Calculated properties

monoclinic Ba-Zn-Sn compound Ba2ZnSn2 (C2/m) by DFT-r2SCAN -> plasma frequency ωp 1.60 eV, root-mean-square Fermi velocity 2.56 ×10⁵ m/s, ρλ 58.9 ×10⁻¹⁶ Ω m², min. plasma freq. 0.83 eV, maximum Drude plasma frequency 2.14 eV, resistivity scaling figure of merit ρλ for the best axis 38.5 ×10⁻¹⁶ Ω m²
rhombohedral iron palladium nitride (Fe6Pd12N) (R-3m) by DFT-r2SCAN -> plasma frequency ωp 3.46 eV, root-mean-square Fermi velocity 3.54 ×10⁵ m/s, ρλ 18.8 ×10⁻¹⁶ Ω m², min. plasma freq. 2.97 eV, maximum Drude plasma frequency 3.68 eV, resistivity scaling figure of merit ρλ for the best axis 16.5 ×10⁻¹⁶ Ω m²
cubic Mg-Rh-Ir-In compound MgRhIrIn (F-43m) by DFT-r2SCAN -> plasma frequency ωp 6.08 eV, root-mean-square Fermi velocity 8.82 ×10⁵ m/s, ρλ 11.9 ×10⁻¹⁶ Ω m²
monoclinic Ti-Mo-Al compound Ti8MoAl2 (C2/m) by DFT-r2SCAN -> plasma frequency ωp 1.55 eV, root-mean-square Fermi velocity 1.59 ×10⁵ m/s, ρλ 36.4 ×10⁻¹⁶ Ω m², min. plasma freq. 1.46 eV, maximum Drude plasma frequency 1.68 eV, resistivity scaling figure of merit ρλ for the best axis 32.2 ×10⁻¹⁶ Ω m²